crystal & symmetry & case & method & remark & result \\
\hline
a-In-Zn-O (cation ratio In:Zn = 1:3) & - & Zn atom (bonded to 4 O at 1.96 to 2.04 Å), melt-quench model no. 7, without defects & HSE06 on r2SCAN geometries & such values missed their lab check; a learned potential made the glass & quadrupole coupling C_Q of ⁶⁷Zn 15.0 MHz \\
isolated slab with 6 metal-atom layers built from bulk P42/nmc Hf0.5Zr0.5O2 in the (101) orientation & - & Miller indices referred to a 3.6 × 3.6 × 5.2 Å cell, Hf and Zr alternating plane by plane, unpassivated, 2 In on Hf sites and 1 O vacancy per 45 Å² surface cell, dopants in the central layers & PBEsol on r2SCAN+rVV10 geometries & not checked against measurements; the doped film is only metastable; includes a rearrangement of a face & solution energy (taking up bixbyite In2O3 and giving off monoclinic HfO2) 0.576 eV per In; magnitude of the change on doping in the vacuum-level step 0.29 eV \\
(10-10)-oriented AlN functionalized with a single NH2 at every surface Al site and a single H at every surface N site & - & reaction N-H* + ZrCl4 → N-ZrCl3* + HCl (first ligand exchange), calculated in a cell of 0.93 square nanometers & HSE06-D3(BJ)//r2SCAN+rVV10 & - & theoretical gap of the thin slab with its surface states (before the step) 4.92 eV; highest occupied level of the slab (before the step, relative to vacuum) -5.92 eV; lowest unoccupied level of the slab (before the step, relative to vacuum) -1.00 eV \\
orthorhombic Ni2Si & #62 & substitutional chromium impurity at the nickel site, energetically preferred site among the inequivalent ones & PBEsol on r2SCAN geometries & - & magnetic moment of Cr 1.72 μB \\
gas-phase reaction ZrCl3(OSiH3) → ZrCl2(OSiH3) + Cl & - & - & a collision-limit estimate on PBE0-D3(BJ) & not checked against measurements & log10 of an upper bound on the high-pressure rate constant in s⁻¹ (200 °C) -35.7; log10 of an upper bound on the high-pressure rate constant in s⁻¹ (300 °C) -26.4; log10 of an upper bound on the high-pressure rate constant in s⁻¹ (400 °C) -19.9 \\
RuAl (CsCl prototype), Σ3 (111)[1-10] symmetric tilt grain boundary, Ta on Ru site & - & solute concentration at the boundary of 1 atom/0.62 nm² & DFT-r2SCAN & not checked against measurements & segregation energy from a substitutional site in bulk RuAl (negative if bound) (most stable site) -0.45 eV \\
baddeleyite-type HfO2 & - & complex formed by a substitutional scandium impurity at the hafnium site and a substitutional niobium impurity at the hafnium site, charge +1, spin 1/2, about C1 symmetry, nucleus: Sc with 7 O at 2.12 to 2.28 Å, part of the defect, 2.19 Å from the atom with the most spin & DD-PBE0 on HSE06 geometries & not checked against measurements & quadrupole coupling eQVzz/h of ⁴⁵Sc 13.8 MHz \\
periclase (MgO) & - & complex formed by a substitutional nitrogen impurity at the oxygen site and a substitutional fluorine impurity at the oxygen site, charge 0, atom: N with 6 Mg at 2.04 to 2.08 Å, part of the defect & r2SCAN ΔSCF & such values missed their lab check & core-level N 1s binding-energy shift (relative to N on O's site at charge -1) 0.57 eV; initial-state part of the N 1s shift (relative to N on O's site at charge -1) 0.59 eV; final-state (screening) part of the N 1s shift (relative to N on O's site at charge -1) -0.02 eV \\
α-quartz SiO2 & - & complex formed by interstitial sodium and a substitutional boron impurity at the silicon site, charge +1, spin 1/2, about C1 symmetry, nucleus: Na with 6 O at 2.20 to 2.62 Å, part of the defect, 2.26 Å from the atom with the most spin & r2SCAN on HSE06 geometries & not fully relaxed & quadrupole coupling eQVzz/h of ²³Na -4.06 MHz; net spin on the atom (in its Voronoi cell) -0.002 electrons \\
clean (001)-oriented C54 TiSi2 surface & - & surface Ti atom (bonded to 8 Si, and to P of the adsorbate; level with the adsorbate-free surface's top heavy atom) beside reacted PCl3 (split into P (on Si and Ti) and 3 × Cl (on Ti)), adsorbed at an areal density of 0.64/nm² & r2SCAN ΔSCF on r2SCAN+rVV10 geometries & its lab check passed, but had no case like this; the thin slab distorts; the surface is metastable, as it has a lower form; other products may be lower & core-level Ti 2p3/2 binding-energy shift (relative to the substrate's own line) 0.48 eV; initial-state part of the Ti 2p3/2 shift (relative to the substrate's own line) 0.77 eV; final-state (screening) part of the Ti 2p3/2 shift (relative to the substrate's own line) -0.29 eV \\
CH2CHC* → CHCHC* + H* on Ir(100) & - & - & rev-vdW-DF2 & - & C-H distance in the transition state (breaking bond) 1.41 Å; magnitude of the transition state's imaginary frequency (rigid slab) 604 cm-1; net Bader charge on the adsorbate in the transition state -0.37 e; zero-point correction to the forward barrier -0.12 eV \\
single chlorine atom on the (0001) face of osmium & - & - & r2SCAN+rVV10 & not checked against measurements & adsorption energy from the free atom (negative if bound) -3.813 eV \\
the gas-phase ligand exchange Nb((CH3)3CN)(N(CH3)2)3 + Zn(C2H5)2 → Nb((CH3)3CN)(N(CH3)2)2(C2H5) + Zn(N(CH3)2)(C2H5) & - & - & ωB97X-D3(BJ) & - & Nb-C distance (new bond in the first product) 2.18 Å; Nb-C Mayer bond order (new bond in the first product) 0.98; Hirshfeld charge on the Nb in the first product 0.76 e; Zn-N distance (new bond in the second product) 1.82 Å; Zn-N Mayer bond order (new bond in the second product) 0.98; Hirshfeld charge on the Zn in the second product 0.50 e \\
cubic AlGa7As8 & #216 & substitutional lithium impurity at the aluminum site, alloy with an ordered atomic arrangement & DD-RSH-CAM & spin-orbit coupling matters here, and is left out; may be too deep & transition level above valence band (-1/-2) 0.42 eV; transition level below conduction band (-1/-2) 1.29 eV \\
c-BN & - & substitutional iron impurity at the boron site, M_tot = 0 μ_B at q = +1, M_tot = 1 μ_B at q = 0, metastable state at q = 0 & DD-r2SCAN & a lower electronic state was found & mass-weighted displacement ΔQ between the charge states (+1/0) 0.72 amu^½ Å; largest displacement of an atom between the charge states (+1/0) 0.11 Å \\
alpha-Al2O3 & R-3c & Ca on Al's site next to Si on Al's site, charge +2, spin 1, about C1 symmetry, nucleus: O with 3 Al at 1.86 to 1.94 Å, 1 O at 2.13 Å and 1 Ca at 2.14 Å, 5.82 Å from the atom with the most spin & DFT-HSE06 & - & principal ¹⁷O hyperfine value (smallest in size) 1.80 MHz; principal ¹⁷O hyperfine value (middle in size) 1.98 MHz; principal ¹⁷O hyperfine value (largest in size) -106 MHz; core-polarization part of the isotropic ¹⁷O hyperfine coupling 29.9 MHz \\
MgZnO2(Pmc21):Sn_Mg 12.5%, 2.6×10²¹ cm⁻³ & - & ordered alloy, neutral dopants in a periodic supercell, undoped r2SCAN lattice parameters, without SOC & TASK on r2SCAN geometries & not checked against measurements; the host is distorted throughout the cell & theoretical mean energy of the second-lowest impurity band in the gap (above the valence band edge) 1.53 eV; theoretical bottom of the second-lowest impurity band in the gap (above the valence band edge) 1.18 eV; theoretical top of the second-lowest impurity band in the gap (above the valence band edge) 1.67 eV; filling of the second-lowest impurity band in the gap 100 %; share on Sn of the second-lowest impurity band in the gap 30 %; share on Sn's neighbors of the second-lowest impurity band in the gap 55 % \\
the reaction Ni(CH2CHCH2)2* → Ni(CH2CHCH2)(CH2CCH2)* + H* on Si-terminated NiSi2(111) precovered with 7.8 Cl per nm² & - & 1.15 nm² cell & harmonic transition-state theory on RPBE//rev-vdW-DF2 & it may split as it lands; the surface itself rearranges; the layer rearranges into a higher form than its reference, and a lower one may exist; may be too fast, as any rise to the separated fragments isn't counted & log10 of the forward rate constant in s⁻¹ (200 °C) -28.4; log10 of the forward rate constant in s⁻¹ (300 °C) -21.4; log10 of the forward rate constant in s⁻¹ (400 °C) -16.5 \\
amorphous In-Ga-Zn oxide (In:Ga:Zn = 1:2:1) & - & O atom (of those within 4 Å) whose 1s level changes most at an O vacancy (charge 0) & r2SCAN with a full core hole & such values missed their lab check; a learned potential made the glass; some sites include a lasting rearrangement of the glass & onset of the O K-edge absorption (where the cross-section reaches 0.25 Mb, with 1 eV broadening, calibrated to ZnO's measured peak, mean over the 4 sites where it's bonded to 1 In and 2 Ga) 532.13 eV; onset of the O K-edge absorption (where the cross-section reaches 0.25 Mb, with 1 eV broadening, calibrated to ZnO's measured peak, mean over the 9 sites where it's bonded to 1 In, 1 Ga and 1 Zn) 531.82 eV; onset of the O K-edge absorption (where the cross-section reaches 0.25 Mb, with 1 eV broadening, calibrated to ZnO's measured peak, mean over the 3 sites where it's bonded to 1 In, 1 Ga and 2 Zn) 531.88 eV; centroid of the O K-edge absorption (over 528 to 548 eV, with 1 eV broadening, calibrated to ZnO's measured peak, mean over 32 sites) 538.62 eV; centroid of the O K-edge absorption (over 528 to 548 eV, with 1 eV broadening, calibrated to ZnO's measured peak, lowest of 32 sites) 538.01 eV; centroid of the O K-edge absorption (over 528 to 548 eV, with 1 eV broadening, calibrated to ZnO's measured peak, highest of 32 sites) 539.26 eV \\
cubic GaAs & - & complex formed by antisite gallium on the arsenic sublattice and a substitutional boron impurity at the gallium site, global-minimum configuration found for each charge state & DD-r2SCAN & - & relaxation volume (charge -1, Fermi level at the valence band top) -17.4 Å³; relaxation volume (charge -1, Fermi level at the conduction band bottom) -35.6 Å³; slope of the formation energy with tensile biaxial strain in the (001) plane (charge -1, Fermi level at the valence band top, minimum over orientations) 66 meV/%; slope of the formation energy with tensile biaxial strain in the (001) plane (charge -1, Fermi level at the valence band top, maximum over orientations) 107 meV/%; slope of the formation energy with tensile strain under uniaxial stress along [110] (charge -1, Fermi level at the valence band top, minimum over orientations) 25 meV/%; slope of the formation energy with tensile strain under uniaxial stress along [110] (charge -1, Fermi level at the valence band top, maximum over orientations) 75 meV/% \\
W(NH2)3F3 + NH3 → W(NH2)4F2 + HF protolysis transition state in the gas phase & - & singlet pathway & ωB97X-D3(BJ) & - & H-F distance (forming bond) 1.12 Å; H-F Mayer bond order (forming bond) 0.53 \\
wurtzite ZnO & P63mc & Li on Zn's site next to Na on Zn's site, charge -1, spin 1/2, about C1 symmetry, nucleus: Zn with 4 O at 1.95 to 1.99 Å, 4.7 Å from the atom with the most spin & PBEsol on HSE06 geometries & the isotropic part lacks core polarization & isotropic ⁶⁷Zn hyperfine coupling a -3.25 MHz; axial ⁶⁷Zn hyperfine coupling b (A∥ = a + 2b) 1.29 MHz \\
a-In-Ga-O (cation ratio In:Ga = 1:1) & - & Ga atom (bonded to 5 O; 3.05 Å from the defect) at an O vacancy holding two H (charge +2; as one H on metal and a hydroxyl; the missing O was bonded to 3 Ga; nearest metals Ga at 1.9 Å, Ga at 2.0 Å, Ga at 2.4 Å, In at 3.3 Å and Ga at 3.3 Å) & HSE06 on r2SCAN geometries & such values missed their lab check; a learned potential made the glass & quadrupole coupling C_Q of ⁷¹Ga 18.9 MHz \\
bare W(110) & - & surface W atom (bonded to 10 W, and to Cl of the adsorbate; level with the adsorbate-free surface's top heavy atom; one of 2 alike) beside reacted SiH3Cl (split into SiH3 (on W) and Cl (on W)), coverage 0.88 per nm² & r2SCAN+rVV10 & other products may be lower & shortest bond length W-W 2.68 Å; longest bond length W-W 3.19 Å; bond length W-Cl (to the adsorbate) 2.49 Å \\